Calculated properties

We ran r2SCAN+rVV10 on Pd2TaSe4 (space group Pbam, no. 55) and found that its formation energy is -0.61 eV/atom.
We ran r2SCAN+rVV10 on Ti2PtTe4 (space group C2/m, no. 12) and found that its formation energy is -0.77 eV/atom.